Task: estimate the rev-vdW-DF2 result for CuGeSb2Te5 (P3m1) (-0.5% uniaxial strain along [1-100]).
Answer: D(E) averaged from about 0.2 eV below to about 0.2 eV above E_F 0.463 states/eV per atom, strain energy E_s 0.021 meV/atom and uniaxial stress (+ tensile, − compressive) -0.145 GPa